DFT results

O3 Sr1 Ti1 (space group Imma), Hᵢ, in the growth that favours it most by r2SCAN with HSE06 band edges (remark: By its imaginary polar vibration the perfect crystal would distort at 0 K, and these numbers are for the undistorted form) → formation energy ΔE_f with the Fermi level at the center of the bandgap 0.48 eV
Ag2 In1 Mg1 (space group Fm3̄m), (100) slab, top layer 2 Ag, then MgIn by DFT-r2SCAN → workfunction 4.0 eV